DFT results

Q: What does rVV10 give for Se_Mo[0] (next to 1 S and 5 Se) in W2Mo3S5Se5 (Cm) (30-atom supercell)?
A: The computed largest spacing between adjacent energy levels near the Fermi level is 0.229 eV and the computed energy gap between occupied and unoccupied states is 0.081 eV.

Q: What does r2SCAN+rVV10 give for Se_Pt[0] (next to 6 Se) in SnPt2SSe5 (P3m1) (36-atom supercell)?
A: The computed largest spacing between adjacent energy levels near the Fermi level is 0.263 eV and the computed energy gap between occupied and unoccupied states is 0.263 eV.

Q: What does PBEsol+D3(BJ) give for Tl substituting for In in InGaSe2 (Pmma) (1 in 8)?
A: The computed largest spacing between adjacent energy levels near the Fermi level is 0.462 eV and the computed energy gap between occupied and unoccupied states is 0.462 eV.

Q: What does HSE03 give for a neutral He interstitial in KCuTe (P63/mmc) (24-atom cell)?
A: The computed largest spacing between adjacent energy levels near the Fermi level is 1.532 eV and the computed energy gap between occupied and unoccupied states is 1.532 eV.

Task: estimate the evGW@r2SCAN result for Cs_i[0] in CsScHgF6 (P312) (27-atom supercell) (remark: doubtful).
Answer: computed largest spacing between adjacent energy levels near the Fermi level 3.836 eV

Task: estimate the DD-r2SCANH result for Lu2Te3 (R-3).
Answer: computed largest spacing between adjacent energy levels near the Fermi level 1.860 eV and computed energy gap between occupied and unoccupied states 1.860 eV

Task: estimate the PBEsol+SOC result for Rh_Zr in c-Zr3N4 (16.7% Rh doping) (remark: doubtful: the moment doesn't fit the electron count, so bands are partly filled on this k-mesh).
Answer: computed largest spacing between adjacent energy levels near the Fermi level 0.360 eV and computed energy gap between occupied and unoccupied states 0.000 eV
Measurements on undoped Zr3N4 (cubic (c-Zr3N4), I-43d) find a band gap of 1.6 eV.

Q: What does DFT-HSE06 give for Cl_F (next to 1 Na and 2 Y) in NaLiY2F8 (Cmcm) (site fraction 1/16)?
A: The computed largest spacing between adjacent energy levels near the Fermi level is 8.074 eV and the computed energy gap between occupied and unoccupied states is 8.074 eV.

Task: estimate the DFT-HSE06 result for S_Br (site 2 of 2) in Cs5HBr4 (Fmmm) (site fraction 1/12) (remark: doubtful: the cells may differ in a second way, such as a distortion that only some of them made, so their differences needn't come from the stated change).
Answer: computed largest spacing between adjacent energy levels near the Fermi level 2.842 eV and computed energy gap between occupied and unoccupied states 0.000 eV

Task: estimate the DFT-HSE06 result for Cd substituting for Al (site 7 of 8) in Al8P7As (Pm) (1 in 32) (remark: doubtful: the cell isn't fully relaxed).
Answer: computed largest spacing between adjacent energy levels near the Fermi level 2.004 eV and computed energy gap between occupied and unoccupied states 0.000 eV

Q: What does DD-PBE0 give for Zn substituting for Ca in CaTeO4 (Pbcn) (1 in 8)?
A: The computed largest spacing between adjacent energy levels near the Fermi level is 5.322 eV and the computed energy gap between occupied and unoccupied states is 5.322 eV.

Task: estimate the HSE06+D3(BJ) result for v_Hf[0] (next to 3 Se and 3 Te) in Hf3Se4Te2 (C2/m) (27-atom supercell).
Answer: computed largest spacing between adjacent energy levels near the Fermi level 1.140 eV and computed energy gap between occupied and unoccupied states 1.140 eV